DFT results

At the HSE06 level, cubic Ru6Hf2C (#225) (remark: doubtful: it includes the strain energy of another functional's geometry) shows an energy of formation of -0.47 eV/atom.